formula; symmetry; system; theory; remark; result
β-Si3N4(0001) with 6.0 NH2 and 6.0 NH per nm²; -; band of the scissor of NH2 bonded to Si (2 modes per cell) at the reacting site after the step N-H* + Mo(NtBu)2(NMe2)2 → N-Mo(NtBu)2(NMe2)* + HNMe2, 1.5 nm² cell; r2SCAN+rVV10; "such values missed their lab check in r2SCAN+rVV10; the product may have lower forms"; "harmonic wavenumber of the band's lowest mode 1531 cm-1; harmonic wavenumber of the band's highest mode 1535 cm-1"
clean rhenium (0001) surface; -; ordered monolayer of the carboxylic acid C11H5F17O2 (R-COOH → RCOO* + ½ H2, R = 1H,1H,2H,2H-perfluorodecyl), surface density 2.54 molecules per nm², 1 in each cell; optB88-vdW on rev-vdW-DF2 geometries; "this kind of calculation missed its lab check; such changes were mostly too negative; noisy by about 0.05 eV"; change in work function on coating 0.16 eV
pristine (001) facet of C54-type TiSi2; -; "surface Si atom (bonded to 2 Si and 3 Ti, and to O of the adsorbate; level with the adsorbate-free surface's top heavy atom) beside intact adsorbed HCHO, coverage 0.64 × 10¹⁴ cm⁻²"; PBEsol ΔSCF on r2SCAN+rVV10 geometries; "its lab check passed, but had no case like this; the thin slab distorts; the surface is metastable, as it has a lower form"; "core-level Si 2p3/2 binding energy (from the Fermi level, calibrated to one measured line) 99.91 eV; core-level Si 2p3/2 binding-energy shift (relative to the substrate's own line) 0.75 eV"
S diffusion in bulk hcp Ru; -; -; RPBE; the same calculation in r2SCAN missed its lab check; activation energy including any defect formation 2.76 eV
(111) surface of silicon with every outermost atom terminated by a single hydrogen atom; -; "etch step (*Si)SiI3 + I2(g) → *SiI + SiI4(g) (I2 breaking the last Si-Si back bond; once the site has reacted with 2 HI), lateral cell size: 1.15 nm²"; r2SCAN+rVV10; not checked against measurements; adsorption energy before reaction (negative if bound) -0.53 eV
zinc blende Al0.75Sc0.25N with Mg on 4.17% of the cation sites and Si on 4.17% of the cation sites; -; stress-free, one quasi-random Al32Sc12Si2Mg2N48 cell; r2SCAN+rVV10; the same calculation in HSE06 missed its lab check; calculated band gap (counting any defect levels) 2.99 eV
additional Sn atom in porous low-k organosilicate (SiCOH) containing two CH3 groups for every three Si; -; 0 charge state, average over supercells; DFT (r2SCAN); the glass is a bond-switching model; "Bader charge of Sn (at the start of migration) 0.91 e; net spin moment (at the start of migration) 0.0 μB; distance from Sn to its nearest atom (at the start of migration) 1.78 Å; strain energy of the glass (at the start of migration) 4.91 eV"
zinc-blende GaP; F-43m; Ru on Ga's site, charge -1, spin 1, about C3v symmetry, nucleus: Ga with 4 P at 2.34 to 2.37 Å, 3.85 Å from the atom with the most spin, mean of 6 alike; PBEsol on HSE06 geometries; "the ground state is unsure; the isotropic part lacks core polarization"; "isotropic ⁶⁹Ga hyperfine coupling a 74.4 MHz; axial ⁶⁹Ga hyperfine coupling b (A∥ = a + 2b) 2.43 MHz"
ZB gallium monoarsenide; -; Te at the As position neighboring Mg at the Ga position, charge 0, atom: Te with 3 Ga at 2.65 Å and 1 Mg at 2.75 Å, part of the defect; PBEsol ΔSCF on r2SCAN geometries; "such values missed their lab check, which had only other elements; one k-point can split like atoms by about 0.3 eV"; core-level Te 3d binding-energy shift (relative to Te on As's site at charge +1) -0.44 eV
wurtzite aluminium nitride; -; Tc at the Al position, total spin moment of 4 μB in the 0 charge state and 5 μB in the -1 charge state, with a metastable structure in the 0 charge state; DFT (r2SCAN); such barriers missed their lab check, and real ones can be far lower; "classical capture barrier from the configuration-coordinate curves (electron capture at charge 0) 0.27 eV; Marcus capture barrier (electron capture at charge 0) 0.28 eV; Marcus capture barrier (hole capture at charge -1) 1.50 eV"
reaction Mo(PhEt)2* → Mo(PhEt)* + PhEt* on Mo(110) precovered with 9.1 O per nm²; -; 1.75 nm² cell, PhEt: ethylbenzene; rev-vdW-DF2; "this method missed its lab check on clean surfaces' barriers; includes a transfer of charge that depends on the cell, and is probably overstated; the path may rise further; only an estimate, as no saddle converged"; activation barrier from the adsorbed reactant 0.94 eV
gaseous W(C2H4)(CO)5; -; name: pentacarbonyl(ethylene)tungsten; binary-encounter-Bethe (BEB) theory on G0W0 levels//ωB97X-D3(BJ); not checked against measurements; "total electron-impact ionization cross section at 8 eV 0.0540 Å²; total electron-impact ionization cross section at 10 eV 1.15 Å²; total electron-impact ionization cross section at 12 eV 2.33 Å²; total electron-impact ionization cross section at 15 eV 4.18 Å²; total electron-impact ionization cross section at 20 eV 9.29 Å²; total electron-impact ionization cross section at 30 eV 17.6 Å²"
α-cristobalite SiO2(101) with 4.9 single silanols per nm²; -; "N atom (in ClH2NOV; bonded to 2 H and V; donating an H bond to O) of the adsorbed product of the step O-VOCl2* + NH3 → O-VOCl(NH2)* + HCl (earlier: VOCl3 binds at O-H and loses Cl as HCl), coverage 0.61 per nm²"; PBEsol ΔSCF on r2SCAN+rVV10 geometries; "not checked against measurements; the product may have lower forms"; core-level N 1s binding-energy shift (relative to N bonded to 3 H in gaseous NH3) -1.36 eV
indium zinc oxide (amorphous, 1 In per 5 Zn); -; "O atom (bonded to 2 In and 2 Zn; 3.35 Å from the defect) at an O vacancy (charge 0; the missing O was bonded to 2 In and 2 Zn; nearest metals In at 1.2 Å, Zn at 2.0 Å, In at 2.5 Å, Zn at 2.7 Å and Zn at 3.6 Å)"; DFT (r2SCAN); "such values missed their lab check; a learned potential made the glass"; "quadrupole coupling C_Q of ¹⁷O 4.20 MHz; field-gradient asymmetry η 0.56"
Al3Os2; I4/mmm; free-standing 1.06 nm diameter [100] nanowire, 20 atoms per unit cell, composition Al12Os8, T = 300 K, transport along the wire axis; RPBE on rescaled r2SCAN geometries; "not checked against measurements; functionals differ widely on its moments"; "ballistic conductance 8.20 G₀; ballistic conductance per cross-sectional area 0.705 ×10¹⁵ S/m²; ratio to the bulk's ballistic conductance per area 1.31; ratio to the bulk's conductivity (at the same constant relaxation time) 0.836; share of the ballistic conductance in the majority spin channel 52 %"
gaseous Zr(SiMe3)(OMe)3; -; name: trimethoxo(trimethylsilyl)zirconium; r2SCAN-D4//ωB97X-D3(BJ); "not checked against measurements; the ion is at best metastable"; anion vertical detachment energy 0.85 eV